r²SCAN run on Ge [#227], ordered alloy formed by replacing 1 out of every 8 Ge atoms with Sn, P-43m Ge7Sn simulation cell, zero net charge (remark: good to about 1 Å³) finished: misfit volume per Sn solute atom with respect to the pure host = 11.6 Å³